germanium vacancy (V_Ge) near the interface of SiO2 with (001)-oriented Si0.5Ge0.5 biaxially strained to match silicon, 2.0 angstroms inside the Si0.5Ge0.5 from interface 2, at a site with 1 Ge and 3 Si bonds by HSE06 (remark: one site in one model; one charge is only metastable; a nearby site is lower; a lower state of another sort isn't counted; the defect moves or rebonds away from this site; includes a wider rearrangement of the stack; not converged with the cell's size; this method missed its lab check) => transition level above valence band of Si0.5Ge0.5 (-1/-2) 0.81 eV, transition level below conduction band of Si0.5Ge0.5 (-1/-2) -0.08 eV, transition level above valence band of amorphous SiO2 (-1/-2) 5.49 eV, transition level below conduction band of amorphous SiO2 (-1/-2) 1.98 eV